Calculated properties

formula  space group  method  ⟨dNN⟩ (Se site, 5-fold coordination) [Å]
YAgSe2  C2/m  r2SCAN  2.804